Simulation summary

Mo₄HfSiN₂ (space group P-6m2) by LDA => formation energy -0.35 eV/atom